PBEsol gives orthorhombic Zn4SnPbTe8 (Amm2) a formation energy of -0.2 eV/atom.

r2SCAN+SOC gives orthorhombic Ta2NbMo9 (Immm) (remark: doubtful: it includes the strain energy of another functional's geometry) an energy of mixing from NbMo3 and TaMo3 in the Fm-3m structure of -0.104 meV/atom.

HSE06 predicts that Sb substituting for Sn (site 2 of 4) in Si6CSn4Ge (P1) (1 in 12) has a density of states within about 0.4 eV of the Fermi level of 0.147 states/eV per atom.

LDA gives the (110) surface of cubic LaYAgZn (F-43m) (film thickness 10.3 Å) a work function of 3.4 eV.